First-principles data

With RPBE//rev-vdW-DF2, we obtain for CH3C(C)NH2* → CH2C(C)NH2* + H* on Co/Si-terminated CoSi2(110) (remark: not checked against measurements) a ΔE of reaction with adsorbates at infinite separation of 0.98 eV. Calculations on the reaction HfHCp(NH)Cl* → HfH(NH)Cl* + (Cp)* on Hf/N-terminated HfN(100) with rev-vdW-DF2 (remark: this method puts whole depositions too far uphill) yield a ΔE of reaction with adsorbates at infinite separation of 0.45 eV. Calculations on CH2CH* + O* → C2H2* + OH* on Rh(100) with RPBE//rev-vdW-DF2 (remark: not checked against measurements) yield a ΔE of reaction with adsorbates at infinite separation of -0.73 eV. Calculations on the reaction C(CH3)3* → H* + CH2C(CH3)2(g) (β-hydride elimination; the group's β H atom goes to the As atom that bore the alkyl) at the two atoms of one dimer (As-C(CH3)3 and bare As) on otherwise pristine GaAs(001)-(2×4)β2 (the dimer is a top one, 2.55 nm² cell) with RPBE//r²SCAN+rVV10 (remark: not checked against measurements; other bonds change too; the surface rearranged as it relaxed) yield an E_rxn to fully separated products of 0.64 eV, a ΔE(ads. products), pre-desorption reaction energy of 0.82 eV and an energy needed to release the adsorbed product into the gas phase of -0.18 eV. Calculations on the reaction CH3CH* → CH2CH* + H* on Al-terminated D023-ZrAl3(110) with r²SCAN+rVV10//rev-vdW-DF2 (remark: not checked against measurements) yield a ΔE of reaction with adsorbates at infinite separation of 0.46 eV. With optB88-vdW//rev-vdW-DF2, we obtain for HCOOH* → HCOO* + H* on Ru(10-15) precovered with 8.9 O/nm² (1.35 nm² cell) (remark: not checked against measurements; the search may have missed a lower arrangement of the layer) a ΔE of reaction with adsorbates at infinite separation of -0.17 eV. With r²SCAN+rVV10//rev-vdW-DF2, we obtain for Ir(hfac)(CO)2* dissociation to Ir(CO)2* + hfac* on the (100) facet of iridium (hfac: hexafluoroacetylacetonate) (remark: this method puts whole depositions too far uphill) a ΔE of reaction with adsorbates at infinite separation of -0.79 eV. With rev-vdW-DF2//r²SCAN+rVV10, we obtain for the reaction O-H* + O-Ni(iPr-amd)* → (O)2Ni* + HiPr-amd (later ligand exchange; following O-H* + Ni(iPr-amd)2 → O-Ni(iPr-amd)* + HiPr-amd; the grafted Ni is bonded to one O of the surface; iPr-amd = N,N'-diisopropylacetamidinato) on a-SiO2 surface, OH coverage 4.1 nm⁻² (1.45 nm² cell) (remark: not checked against measurements; one patch of a glass that a learned potential made) a ΔE_rxn (separated products, best site found) of 2.12 eV. With rev-vdW-DF2//r²SCAN+rVV10, we obtain for the ligand transfer F* + SiCl4 → Cl* + SiFCl3, which hands Cl to a top Ga atom (originally bonded to 5 F; already with 1 Cl in place of as many F) on GaF3(01-12) surface at its five-coordinated site (2.01 nm² cell) (remark: not checked against measurements; other bonds change too; the ligand ends on another atom) a reaction energy from the separated reactants to the separated products of -0.88 eV and an energy of the desorbed gaseous product relative to its adsorbed state of 0.05 eV. With rev-vdW-DF2 on r²SCAN+rVV10 geometries, we obtain for the reaction Ti-O + NH3 → Ti-NH2 + H-O of one molecule with one Ti-O bond in a-TiSi2O6 (mean over 3 typical bonds) (remark: the same calculation in r2SCAN+rVV10 missed its lab check on reaction energies; a learned potential made the glass; the search is unsure in glasses with a metal; at some sites the attacked bond doesn't fully break) a net reaction energy E_rxn (reference: molecule in vacuum and empty glass matrix, negative values favorable) of 0.51 eV. With RPBE//rev-vdW-DF2, we obtain for the reaction Al(Me-amd)I* → AlI* + Me-amd* on Al-terminated NiAl(100) (Me-amd: N,N'-dimethylacetamidinate) (remark: this method puts whole depositions too far uphill) a ΔE of reaction with adsorbates at infinite separation of -0.39 eV. With PBE0-D3(BJ) on r²SCAN+rVV10 geometries, we obtain for the reaction In-O + HCl → In-Cl + H-O of one molecule with one In-O bond in a-In2O3 (at one 2.02 Å bond picked for a low product, with the attacked In bonded to 5 O, and the leaving O to 3 In at angles of 91° and 119° to the bond) (remark: the same calculation in r2SCAN+rVV10 missed its lab check on reaction energies; a learned potential made the glass; other bonds change too; the search is unsure in glasses with a metal; the molecule falls apart with no barrier; the attacked bond doesn't fully break) a net reaction energy E_rxn (reference: molecule in vacuum and empty glass matrix, negative values favorable) of -0.81 eV. Calculations on the reaction Al(C2H5)2(Cp)* → Al(C2H5)(Cp)* + C2H5* on Al/Cu-terminated θ-CuAl2(101) with optB88-vdW//rev-vdW-DF2 (remark: this method puts whole depositions too far uphill) yield a ΔE of reaction with adsorbates at infinite separation of -0.08 eV. Calculations on the reaction Zr-O + H2S → Zr-SH + H-O of one molecule with one Zr-O bond in a-ZrO2 (at one 2.13 Å bond picked as typical, with the attacked Zr bonded to 7 O, and the leaving O to 3 Zr at angles of 123° and 127° to the bond) with r²SCAN+rVV10 (remark: this method missed its lab check on reaction energies; a learned potential made the glass; other bonds change too; the search is unsure in glasses with a metal; the molecule splits at another bond first; the attacked bond doesn't fully break) yield a net reaction energy E_rxn (reference: molecule in vacuum and empty glass matrix, negative values favorable) of 0.60 eV. With optB88-vdW//rev-vdW-DF2, we obtain for the decomposition of SiH3Cl* to SiH3* + Cl* over silicon-terminated NbSi2(10-12) with preadsorbed bromine (6.5 atoms/nm²) (1.53 nm² cell) (remark: not checked against measurements; the surface itself rearranges) a ΔE of reaction with adsorbates at infinite separation of 0.23 eV. Calculations on dissociation of adsorbed CH2N into CH2* and N* on Al-terminated Ni2Al3(10-11) with RPBE//rev-vdW-DF2 (remark: not checked against measurements) yield a ΔE of reaction with adsorbates at infinite separation of -1.25 eV. With HSE06-D3(BJ)//r²SCAN+rVV10, we obtain for the etch step (*N)3SiF + CF4(g) → (*N)2SiF2 + *N(CF3) (CF4 breaking the Si-N back bond) on amorphous Si3N4 with 4.3 F and 4.3 NH per nm² (at the Si that starts bonded to F at 1.58, N at 1.73, N at 1.77 and N at 1.80 Å, whose 1.73 Å bond breaks, 1.16 nm² cell) (remark: not checked against measurements; its edge-sharing tetrahedra may be unusually reactive; one patch of a glass that a learned potential made; one site of one small amorphous model; the surface is metastable, as it has a lower form) a product energy relative to the separated reactants of 0.90 eV. Calculations on the reaction HCl(g) → Cl* + H* (dissociative adsorption; Cl goes to the Al rest atom and H to the Al adatom) at an adatom and the nearest rest atom (bare Al and bare Al) on AlN (0001) surface, 2×2, Al adatoms, otherwise adsorbate-free (1.00 nm² cell) with r²SCAN+rVV10 (remark: not checked against measurements) yield a reaction energy from separated reactants to product of -3.01 eV. With optB88-vdW//rev-vdW-DF2, we obtain for the reaction HCOOH* → COOH* + H* on Mo(321) precovered with 7.2 Cl per nm² (1.11 nm² cell) (remark: not checked against measurements; the layer rearranges into a higher form than its reference, and a lower one may exist) a ΔE of reaction with adsorbates at infinite separation of -0.49 eV. With r²SCAN+rVV10//rev-vdW-DF2, we obtain for the reaction of adsorbed MoF5 with adsorbed SiI3 to adsorbed MoF4 and adsorbed SiFI3 on Mo/Si-terminated tetragonal MoSi2(110) (remark: this method puts whole depositions too far uphill) a ΔE of reaction with adsorbates at infinite separation of -0.94 eV. Calculations on the reaction CH3C(CH2)C(CH3)CH3* → dmbd* + H* on Al/Ru-terminated RuAl(110) (dmbd: 2,3-dimethylbutadiene) with r²SCAN+rVV10//rev-vdW-DF2 (remark: not checked against measurements; the slab's lower magnetic state isn't used) yield a ΔE of reaction with adsorbates at infinite separation of -0.49 eV. With optB88-vdW//rev-vdW-DF2, we obtain for ring opening of adsorbed cyclo[C(CH3)(NCH3)N(CH3)SiH] to SiHC(CH3)(NCH3)2* on Co(0001) (remark: not checked against measurements) a ΔE of reaction with adsorbates at infinite separation of 0.88 eV. With optB88-vdW//rev-vdW-DF2, we obtain for the reaction Al(CH3CH(CH2)CH3)I* → Al(CH3CH(CH2)CH3)* + I* on Al/Cu-terminated η2-CuAl(001) (axes b < c < a) (remark: this method puts whole depositions too far uphill) a ΔE of reaction with adsorbates at infinite separation of -0.09 eV. Calculations on the etch step (*Ge)GeHF2 → *GeF + GeHF(g) (GeHF leaving) on Ge(111), with one H on each top Ge atom (1.25 nm² cell) with HSE06-D3(BJ)//r²SCAN+rVV10 with a ωB97M-V cluster correction (remark: r2SCAN+rVV10 missed its lab check on desorption) yield a reaction energy (products separated) of 1.83 eV. Calculations on cleavage of SiHCl3* into SiHCl2* + Cl* on a Mo3Si(110) slab terminated by Si and pre-covered by 3.0 CO per nm² (1.35 nm² cell) with r²SCAN+rVV10//rev-vdW-DF2 (remark: not checked against measurements) yield a ΔE of reaction with adsorbates at infinite separation of -0.88 eV. Calculations on the reaction P-O + H2S → P-SH + H-O of one molecule with one P-O bond in borophosphosilicate glass with three B and two P to 14 Si (modelled as Si28B6P4O75) (at one 1.56 Å bond picked as typical, with the attacked P bonded to 4 O, and the leaving O to 1 P and 1 Si at an angle of 134° to the bond) with r²SCAN+rVV10 (remark: this method missed its lab check on reaction energies; the glass is a bond-switching model) yield a net reaction energy E_rxn (reference: molecule in vacuum and empty glass matrix, negative values favorable) of 0.68 eV. Calculations on NiCl2* dissociation to NiCl* and Cl* on the Ni/Si-terminated NiSi(111) surface at a preadsorbed Ni coverage of 7.8 nm⁻² (1.16 nm² cell) with RPBE//rev-vdW-DF2 (remark: this method puts whole depositions too far uphill; it may split as it lands) yield a ΔE of reaction with adsorbates at infinite separation of -0.31 eV. With rev-vdW-DF2, we obtain for the reaction H2* → 2 H* on Ni-terminated δ-Ni2Si(100) (axes b < a < c) precovered with 5.7 SiCl per nm² (1.05 nm² cell) (remark: not checked against measurements) a ΔE of reaction with adsorbates at infinite separation of -0.16 eV. Calculations on the reaction Ti(cyclo[CCHCHCHCH])(CH3)2(Cp)* → Ti(CH3)2(Cp)* + cyclo[CCHCHCHCH]* on Si/Ti-terminated Ti5Si3(0001) with optB88-vdW//rev-vdW-DF2 (remark: this method puts whole depositions too far uphill; the program warned about an electronic state; an adsorbate's ring lies on the surface, and has nearly left its metal) yield a ΔE of reaction with adsorbates at infinite separation of -1.62 eV. Calculations on the reaction O-BCl2* + H2O → O-BCl(OH)* + HCl (co-reactant's ligand exchange; following O-H* + BCl3 → O-BCl2* + HCl; the grafted B is bonded to one O and one OH of the surface) on a-InGaZnO4 surface, OH coverage 6.9 nm⁻² (1.16 nm² cell) with r²SCAN+rVV10 (remark: not checked against measurements; one patch of a glass that a learned potential made; the starting surface has a lower form) yield a reaction energy from separated reactants to separated products, best site found of -0.34 eV. With rev-vdW-DF2, we obtain for the reaction TiCp2(NH)* → TiCp2* + NH* on N/Ti-terminated TiN(100) (remark: this method puts whole depositions too far uphill) a ΔE of reaction with adsorbates at infinite separation of 2.14 eV. With RPBE//rev-vdW-DF2, we obtain for the reaction Pt(CH3)3(Cp)* + O* → Pt(cyclo[CCHCHCHCH])(CH3)3* + OH* on Pt(111) (remark: this method puts whole depositions too far uphill; an adsorbate's ring lies on the surface, and has nearly left its metal; a pose with a barely broken bond is lower) a ΔE of reaction with adsorbates at infinite separation of -0.77 eV.